Simulation summary

Task: estimate the harmonic transition-state theory on rev-vdW-DF2 result for the reaction cyclo[C(CH2)CHCHCHCH]* → cyclo[C(CH)CHCHCHCH]* + H* on Si-terminated HfSi(210) (axes b < c < a) (remark: this method missed its lab check on barriers).
Answer: log10 of the forward rate constant in s⁻¹ (200 °C) 2.5, log10 of the forward rate constant in s⁻¹ (300 °C) 4.4, log10 of the forward rate constant in s⁻¹ (400 °C) 5.6, log10 of the backward rate constant in s⁻¹ (300 °C, per site at unit coverages) 6.9 and log10 of the reaction probability per collision from the gas (300 °C) 0.0

Task: estimate the r²SCAN result for cubic platinum dialuminide (PtAl2) (Fm-3m) (fluorite type, negative pressure of −2 GPa, shear on (001) toward [110], other stresses free to relax, stress and strain taken from the dilated cell) (remark: past the first instability in r2SCAN).
Answer: strain normal to the plane (at 14% shear strain) -2.1 %, strain normal to the plane (at 17.5% shear strain) -3.4 %, strain normal to the plane (at 21% shear strain) -4.9 %, strain normal to the plane (at 24.5% shear strain) -6.3 %, strain normal to the plane (at 28% shear strain) -7.8 % and strain normal to the plane (at 31.5% shear strain) -9.0 %

Q: What does GGA-PBEsol give for a 3-atom In nanocluster on the (0001) face of 4H-SiC, with one hydrogen atom bound to each outermost silicon atom (best structure from the search, no reaction with the substrate) (remark: the same calculation in r2SCAN+rVV10 missed its lab check)?
A: The binding energy per atom against isolated adatoms (positive if bound) is 0.70 eV, the energy to detach one atom as an isolated adatom is 1.13 eV and the binding energy per atom against free atoms (positive if bound) is 1.19 eV.

Q: What does r²SCAN give for an O atom (bonded to 1 In, 1 Ga and 1 Zn; 2.71 Å from the defect) at an O vacancy holding one H (charge -1; as H on metal; the missing O was bonded to 2 In, 1 Ga and 1 Zn; nearest metals In at 1.7 Å, Ga at 2.0 Å, In at 2.4 Å, Zn at 2.7 Å and Zn at 3.4 Å) in amorphous InGaZnO4 with a low mass density of 4.75 g cm⁻³ (remark: such values missed their lab check; a learned potential made the glass; it may ionize in a larger cell; metals trap two of the electrons, and in HSE06 such forms are almost never as stable as charge +1)?
A: The quadrupole coupling C_Q of ¹⁷O is 5.50 MHz and the field-gradient asymmetry η is 0.10.

Task: estimate the LAK ΔSCF on r²SCAN geometries result for an In atom (with a share of the trapped electrons; neighbours O at 2.10, 2.19 and 2.26 Å; nearest metal In at 3.26 Å; 1.86 Å from the defect) at an O vacancy (charge 0; the missing O was bonded to 4 In; nearest metals In at 1.9 Å, In at 2.3 Å, In at 2.5 Å, In at 2.7 Å and Zn at 3.1 Å) in amorphous In-Zn oxide (In:Zn = 5:1) (remark: not checked against measurements; a learned potential made the glass; it may ionize in a larger cell).
Answer: core-level In 3d binding-energy shift (relative to its element's mean in the defect-free film) -0.61 eV

Q: What does r²SCAN molecular dynamics give for the recoil ejection of H2O from the surface of hydroxylated monoclinic HfO2(001), with 7.6 bridging OH per nm², then modified (added HCl: 5.7 per nm²) (H2O launched as a whole with 1.915 eV along the outward normal, its O having 1 bond to surface Hf and lying 1.14 Å below the outermost atom, 1.06 nm² surface cell, T = 0 K, single trajectory) (remark: may be off, as the trajectory didn't conserve energy well)?
A: The rise of the H2O (at 11.8 fs) is 0.51 Å, the rise of the H2O (at 26.8 fs) is 1.04 Å, the rise of the H2O (at 43.3 fs) is 1.50 Å, the rise of the H2O (at 64.3 fs) is 2.01 Å and the rise of the H2O (at 89.8 fs) is 2.52 Å.

Task: estimate the r²SCAN result for an O atom (bonded to 3 In and 1 Zn; 3.46 Å from the defect) at interstitial H (charge -1; as H on metal; nearest metals Zn at 1.6 Å, In at 2.0 Å, In at 2.7 Å, Ga at 3.1 Å and In at 3.4 Å) in amorphous In-Ga-Zn-O (In:Ga:Zn = 3:1:1) (remark: such values missed their lab check; a learned potential made the glass; usually not the lowest form at this charge; the sign means little, as η is near 1).
Answer: quadrupole coupling C_Q of ¹⁷O 2.27 MHz and field-gradient asymmetry η 1

Q: What does PBEsol ΔSCF on HSE06 geometries give for an O atom (bonded to 1 H at 1.03 Å and 3 Ga at 1.92 to 2.17 Å; bonded to the added H; 5.6 Å into the β-Ga2O3 from the interface) at an O vacancy with added 2 H (charge +4; 2.5 Å into the β-Ga2O3 from the interface) in a stack of Al2O3 (amorphous) on Ga2O3(-201) (β phase) (remark: atoms' shifts narrowly missed their lab check; one small model of the interface; the glass has partly ordered; includes a wider rearrangement of the stack; atoms move off their sites; the passivant doesn't stay bonded at the defect)?
A: The core-level O 1s binding-energy shift (relative to the same atom without the defect) is 2.40 eV, the initial-state part of the O 1s shift (relative to the same atom without the defect) is 2.23 eV and the final-state (screening) part of the O 1s shift (relative to the same atom without the defect) is 0.17 eV.

Q: What does HISS give for a fluorine substitutional on oxygen in alpha-aluminum oxide (R-3c) (M_tot = 0 μ_B at q = +1, M_tot = 1 μ_B at q = 0) (remark: one charge is never the lowest (negative U); this method missed its lab check)?
A: The transition level above valence band (+1/0) is 8.90 eV and the transition level below conduction band (+1/0) is 0.54 eV.

Q: What does RPBE at r²SCAN's lattice give for the titanium-nitrogen pair (Ti_Zr–N_O) in monoclinic zirconium dioxide (P2_1/c) (charge +4, at a 3-fold site of O, C1 symmetry, local vibrational mode: the highest of 2, mainly a stretch of O-N) (remark: its lab check passed, but had no case like this)?
A: The harmonic wavenumber is 1113 cm-1.

Task: estimate the HSE06 ΔSCF on r²SCAN+rVV10 geometries result for an O atom (in C5H7NiO2; bonded to C and Ni; one of 2 alike) of the adsorbed product of the step O-H* + Ni(acac)2 → O-Ni(acac)* + Hacac on α-cristobalite SiO2(101) with 4.9 single silanols per nm² (coverage 0.61 per nm²) (remark: its lab check passed, but had no case like this; the product may have lower forms).
Answer: core-level O 1s binding energy (from the vacuum level of the adsorbate-free surface, calibrated to one measured line) 537.53 eV and core-level O 1s binding-energy shift (relative to the substrate's own line) -0.42 eV

Task: estimate the RPBE//r²SCAN+rVV10 result for initially bare NbN (100) (7.7 nm⁻² N → O) (periodic surface cell, 0.78 nm² in area) (remark: a rebuilt layer, which a real surface needn't reach).
Answer: work function 3.41 eV and change in work function from the unmodified surface 0.41 eV

Task: estimate the HSE06 on r²SCAN geometries result for an O atom (neighbours Zn at 1.98 Å (which has 4 O), Zn at 2.05 Å (4 O), In at 2.09 Å (4 O), In at 2.25 Å (6 O); 1.72 Å from the defect) at an O vacancy holding one H (charge 0; as H on metal; the missing O was bonded to 2 In and 2 Zn; nearest metals In at 2.0 Å, Zn at 2.1 Å, Zn at 2.3 Å, In at 2.6 Å and Zn at 2.7 Å) in amorphous oxide of In and Zn in the atomic ratio 1:3 (remark: not checked against measurements; a learned potential made the glass; it may ionize in a larger cell; this form is never the stable one in HSE06).
Answer: isotropic ¹⁷O hyperfine coupling -70.3 MHz, principal ¹⁷O hyperfine value (smallest in size) -59.8 MHz, principal ¹⁷O hyperfine value (middle in size) -60.1 MHz and principal ¹⁷O hyperfine value (largest in size) -90.9 MHz

Task: estimate the BEEF-vdW on rev-vdW-DF2 geometries result for an ordered monolayer of the thiol C6H5F9S (R-SH → RS* + H*, R = 1H,1H,2H,2H-perfluorohexyl, H* on a surface anion) on pristine anatase TiO2(101) (coverage 2.58 molecules nm⁻², 1 per surface cell) (remark: not checked against measurements; protons moved, so the layer isn't quite the equation's product).
Answer: reaction energy per molecule (from the uncoated surface and the gas, negative if favourable) -1.05 eV

Task: estimate the G₀W₀@r²SCAN + r²SCAN relaxation energies result for a zirconium substitutional on aluminum in cubic ordered Ga0.875Al0.125As (F-43m) (alloy with ordered site occupancies) (remark: spin-orbit coupling matters here, and is left out; less sure for a partly filled d or f shell; not converged with the cell's size; not checked against measurements).
Answer: transition level above valence band (+1/0) 1.29 eV

Q: What does LAK on r²SCAN geometries give for a Zn atom (bonded to 4 O at 1.95 to 1.99 Å) in amorphous In-Ga-Zn oxide (In:Ga:Zn = 1:1:4) (defect-free, quenched sample 5) (remark: such values missed their lab check; a learned potential made the glass)?
A: The quadrupole coupling C_Q of ⁶⁷Zn is 17.2 MHz.

Q: What does r²SCAN molecular dynamics give for one impact of a neutral 25 eV Ar atom on β-Si3N4 (0001) with surface densities of 6.0 F and 6.0 NH per square nanometre (impinging along the normal, aimed 0.1 Å from the highest Si, with the line 0.93 Å from an F atom 1.1 Å over the top and 0.10 Å from an Si atom 0.1 Å under the top, surface at 0 K, depths below the host's highest atom (above it negative)) (remark: one trajectory, not a mean)?
A: The kinetic energy of the slab (at 1.2 fs) is 0.00 eV, the kinetic energy of the slab (at 7.1 fs) is 0.00 eV, the kinetic energy of the slab (at 13.1 fs) is 0.06 eV, the kinetic energy of the slab (at 19.5 fs) is 2.41 eV, the kinetic energy of the slab (at 21 fs) is 3.99 eV and the kinetic energy of the slab (at 28.2 fs) is 9.83 eV.

Task: estimate the r²SCAN result for an extra Zn atom in amorphous Hf41Si11N48 (relaxed from the largest voids, mean over sites) (remark: a learned potential made the glass).
Answer: Bader charge of Zn (at rest) -0.14 e, Bader volume of Zn (at rest) 17.8 Å³, magnetic moment of Zn (at rest) 0 μB and distance from Zn to its nearest atom (at rest) 2.13 Å

Task: estimate the ωB97M-V//r²SCAN+rVV10 result for HNMe2 adsorbed on bare monoclinic WO3(001) (molecularly adsorbed at 0.92 per nm²).
Answer: adsorption energy (negative if bound) -1.67 eV

Q: What does r²SCAN give for a free-standing 0.65 nm diameter [0001] nanowire of hexagonal rhenium (Re) (P6_3/mmc) (periodic cell containing 10 atoms)?
A: The mean change in bond length on relaxing from the ideal cut is -3.9 % and the largest distance between nuclei across the wire is 5.3 Å.

Q: What does RPBE on rescaled r²SCAN geometries give for a free-standing 2.25 nm thick (100) film of cubic hafnium mononitride (HfN) (Fm-3m) (number of atomic layers: 10, T: 300 K, transport axis: [011]) (remark: not checked against measurements)?
A: The ballistic conductance per width (Fermi level shifted by -0.2 eV) is 28.2 G₀/nm, the ballistic conductance per width (Fermi level shifted by -0.1 eV) is 28.6 G₀/nm, the ballistic conductance per width (Fermi level shifted by +0.1 eV) is 30.5 G₀/nm and the ballistic conductance per width (Fermi level shifted by +0.2 eV) is 30.2 G₀/nm.

Task: estimate the r²SCAN result for an O atom (bonded to 3 Ga; 3.66 Å from the defect) at interstitial H (charge -1; as H on metal; nearest metals Ga at 1.6 Å, Ga at 2.3 Å, Ga at 3.0 Å, Ga at 3.1 Å and Ga at 3.2 Å) in Ga2O3 (amorphous) (remark: such values missed their lab check; a learned potential made the glass; usually not the lowest form at this charge).
Answer: quadrupole coupling C_Q of ¹⁷O 4.86 MHz and field-gradient asymmetry η 0.71

Task: estimate the harmonic transition-state theory on rev-vdW-DF2 result for the reaction CH3C(C)C(C)CH3* → 2 CH3CC* on Ru/Si-terminated CsCl-type RuSi(110) precovered with 14.4 Si per nm² (0.97 nm² cell) (remark: this method missed its lab check on clean surfaces' barriers; the surface itself rearranges; the layer rearranges into a higher form than its reference, and a lower one may exist; the barrier may be too low, as DFT didn't follow the whole path).
Answer: log10 of the forward rate constant in s⁻¹ (200 °C) -19.1, log10 of the forward rate constant in s⁻¹ (300 °C) -12.8 and log10 of the forward rate constant in s⁻¹ (400 °C) -8.4

Q: What does r²SCAN+rVV10 give for the band of the symmetric C-H stretch of CH3 bonded to Si (mixed with the symmetric C-H stretch of CH3 bonded to Ga; one mode per cell) at the reacting site after the step Ga(CH3)3(g) → Ga(CH3)2* + CH3* (at two bonded surface atoms (bare Si and bare Si)) on H-terminated Si(110) (apart from the reaction site) (computational cell 1.3 nm² in area) (remark: the product may have lower forms)?
A: The harmonic wavenumber is 3002 cm-1, the anharmonic wavenumber (Morse estimate) is 2873 cm-1 and the harmonic wavenumber with D in place of H is 2154 cm-1.

Q: What does PBEsol ΔSCF on r²SCAN+rVV10 geometries give for a C atom (bonded to 2 H, and to 2 Si and Ti of the surface) of intact adsorbed CH2 on bare C54-TiSi2(001) (coverage 0.64 per nm²) (remark: its lab check passed, but had no case like this; the thin slab distorts; the surface is metastable, as it has a lower form)?
A: The core-level C 1s binding energy (from the Fermi level, calibrated to one measured line) is 284.47 eV.

Task: estimate the TASK result for O-vacancy defect near the interface of an amorphous La2O3 film on amorphous SiO2 (within a-SiO2, 4.6 Å beyond interface 2, first shell of 2 Si) (remark: one site in one model; one charge is only metastable; includes a wider rearrangement of the stack; not converged with the cell's size; the same calculation in HSE06 missed its lab check).
Answer: transition level above valence band of amorphous La2O3 (+1/0) -0.77 eV

Q: What does collision-limit rate theory on CCSD(T)//ωB97X-D3(BJ) give for the gas-phase ligand exchange Ni(CH2CHCH2)Cp + In(CH3)3 → Ni(CH3)Cp + In(CH2CHCH2)(CH3)2 (remark: not checked against measurements; no saddle was found, and the real rate may be far lower; a large T1 diagnostic; one step's saddle wasn't found in DFT; needs a change of spin, so may be far slower; another path, which needs no crossing of spins, may set the rate)?
A: The log10 of an upper bound on the rate constant in cm³ molecule⁻¹ s⁻¹ (100 °C, triplet path, high-pressure limit) is -30.3, the log10 of an upper bound on the rate constant in cm³ molecule⁻¹ s⁻¹ (200 °C, triplet path, high-pressure limit) is -25.4, the log10 of an upper bound on the rate constant in cm³ molecule⁻¹ s⁻¹ (300 °C, triplet path, high-pressure limit) is -22.3 and the log10 of an upper bound on the rate constant in cm³ molecule⁻¹ s⁻¹ (400 °C, triplet path, high-pressure limit) is -20.1.

Q: What does RPBE//rev-vdW-DF2 give for the reaction AlI3* → AlI2* + I* on Al-terminated γ-TiAl(110) precovered with 17.5 F per nm² (slab area 1.37 × 10⁻¹⁴ cm² per cell) (remark: the layer has a lower arrangement that the search missed; the surface itself rearranges; the layer rearranges into a lower form than its reference; the search may have missed a lower arrangement of the layer; may include a further rebuilding of the surface; the path may rise further; any barrier to entering the layer is left out; only an estimate, as no saddle converged)?
A: The energy of the transition state relative to the gas-phase reactant is 0.21 eV.

Q: What does r²SCAN on r²SCAN+rVV10 geometries give for an N atom (bonded to H and 2 C, and to Ir of the surface; donating an H bond to O) of intact adsorbed HNEt2 on Ir(111), with a quarter layer of O in fcc hollows (2×2) (coverage 0.98 per nm²)?
A: The Bader charge of N (ground state) is -1.10 e, the Bader charge of N (with the core hole, counting its charge) is -1.17 e and the adsorbate's gain of Bader electrons with the core hole (which overstates the charge transfer) is 0.43.

Q: What does r²SCAN give for W diffusion along the coincidence interface of Rh(111) with Al-terminated α-Al2O3(0001) (matched at 3:1 surface cells, rotated by 30°, Al2O3 strained by -2.2% and -2.2%) (remark: this method missed its lab check; an idealized interface; the cell's two interfaces act on each other across the thin layer)?
A: The segregation energy from its most stable site in bulk Rh (negative if bound) is -0.33 eV.

Q: What does RPBE on r²SCAN+rVV10 geometries give for a wurtzite-phase AlN(0001) layer between two platinum (111) contacts held at the same potential (8 cation planes thick, fcc Pt strained to fit the film, abrupt single-domain model, with 1/3 H added for each outermost cation at its top interface, polarized away from the top interface) (remark: not checked against measurements; an electrode reconstructed)?
A: The out-of-plane electric field in the film (negative if it opposes the polarization) is 0.6 MV/cm.

Task: estimate the r²SCAN on HSE06 geometries result for the vacancy-scandium pair (Vac_O–Sc_Mg) in cubic magnesia (MgO) (Fm-3m) (charge 0, spin 1/2, about C2v symmetry, nucleus: O with 6 Mg at 2.07 to 2.11 Å, 4.61 Å from the atom with the most spin, mean of 2 alike).
Answer: quadrupole coupling eQVzz/h of ¹⁷O -0.12 MHz and net spin on the atom (in its Voronoi cell) -0.003 electrons